S at the coincidence interface of W(001) with TiN(001), one solute atom per 0.80 nm², matched at 8:9 surface cells, rotated by 45°, TiN strained by -0.2% and -0.2% by DFT-PBEsol (remark: the same calculation in r2SCAN missed its lab check; an idealized interface, with no sites tried inside the TiN) → solute-induced change in the work of separation per solute atom in the Rice-Wang model, solute on the W side after fracture (negative = embrittling) -2.60 eV